First-principles data

r2SCAN gives Au substituting for Ni in TiNiAl2 (P3m1) (1 in 9) an electronic density of states near the Fermi level (within about 0.4 eV) of 0.657 states/eV per atom.
r2SCAN predicts that Hf2ZrMo3N6 (P-62m) has an electronic density of states near the Fermi level (within about 0.4 eV) of 0.259 states/eV per atom.
HISS gives the neutral Sc vacancy (VSc) in Sc2Pd2Ag (P4/mbm, No. 127) (cell size N_atoms = 30) an electronic density of states near the Fermi level (within about 0.4 eV) of 0.424 states/eV per atom.
r2SCAN gives a neutral W vacancy in VW (Pm-3m) (32-atom cell) an electronic density of states near the Fermi level (within about 0.4 eV) of 0.892 states/eV per atom.